First-principles data

Compound & System & Functional & Reaction entropy at 298 K and 1 bar [J/(mol K)] & Zero-point contribution to the reaction enthalpy [kJ/mol] \\
\hline
vapor-phase ligand metathesis of NbI5 with Zn(C2H5)2 giving Nb(C2H5)I4 and Zn(C2H5)I & - & ωB97X-D3(BJ) & 1.3 & 2.9 \\
the gas-phase reaction Hf(CH3)2Cp2 + Si(OH)(OSiH3)3 → Hf(OSi(OSiH3)3)(CH3)2Cp + CpH & second reactant: a molecular model of a lone silanol; surface modeled: silica & ωB97X-D3(BJ) & 0.3 & -7.1 \\
the gas-phase ligand exchange TaBr5 + AlCl3 → TaBr4Cl + AlBrCl2 & - & ωB97X-D3(BJ) & 16.8 & 0.2 \\
gas-phase conversion of Ir(CH2CHCH2)(CO)3 to IrCl(CO)3 via protonolysis by HCl with release of CH3CHCH2 & - & ωB97X-D3(BJ) & 44.2 & 7.8 \\
gas-phase oxidative addition IrCp(CO) + SiH2Cl2 → IrH(SiHCl2)Cp(CO) & - & ωB97X-D3(BJ) & -190.6 & 7.9 \\
formation of CrO2Cl and HCl from CrO2Cl2 and a free H atom via gas-phase abstraction & - & ωB97X-D3(BJ) & 62.4 & 9.8 \\
the gas-phase silylation PtCl2(CO)2 + Si2H6 → Pt(SiH3)Cl(CO)2 + SiH3Cl & - & ωB97X-D3(BJ) & 10.3 & 2.1 \\
gas-phase ligand exchange Rh(CH2CHCHCH2)Cp + Al(CH3)3 → Rh(CH2CHCHCH2)(CH3) + Al(CH3)2Cp & - & ωB97X-D3(BJ) & 30.1 & -2.4 \\